Computed values

DD-PBE0 on HSE06 geometries gives a pair made of vanadium incorporated on the Si sublattice and Cl incorporated on the C sublattice in 4H-silicon carbide (4H polytype, charge +1, spin 3/2, on the quasi-cubic site of C and the quasi-cubic site of Si, about Cs symmetry, nucleus: V with 4 C at 1.98 to 2.43 Å and 1 Cl at 2.35 Å, part of the defect and with the most spin) (remark: transition-metal guests' couplings missed their lab check; the orbital term is left out, and may be large) an isotropic ⁵¹V hyperfine coupling constant of -66.4 MHz and an A_dip(⁵¹V) (A∥ = A_iso + 2A_dip) of 26.8 MHz.

r2SCAN on HSE06 geometries gives a vanadium interstitial in zinc-blende Si0.5Ge0.5 [F-43m, no. 216] (an ordered alloy, charge +1, spin 2, about Td symmetry, nucleus: V with 4 Si at 2.51 Å and 6 Ge at 2.80 to 2.82 Å, part of the defect and with the most spin) (remark: transition-metal guests' couplings missed their lab check; the ground state is unsure; a mean over unlike nuclei or directions; the orbital term is left out, and may be large) an isotropic ⁵¹V hyperfine coupling constant of -11.7 MHz and an A_dip(⁵¹V) (A∥ = A_iso + 2A_dip) of 0.00 MHz.